Simulation summary

According to PBE+D4, AlAs$_2$In$_3$P$_2$ (space group Fmm2) (remark: doubtful: it includes the strain energy of another functional's geometry) has a ΔH$_{mix}$ relative to In$_2$PAs (P$\bar{4}$m2) and Al$_2$PAs (P$\bar{4}$m2) of 2.250 meV per atom.
According to DFT (PBEsol), the (110) surface of Heusler TiCo2Sn (space group Fm-3m) (4.2 Å film) has an average distance from each atom to its closest neighbor of 2.342 Å, a slab thickness d between the centres of the outermost atoms of 2.663 Å and a shortest interatomic contact of 2.257 Å.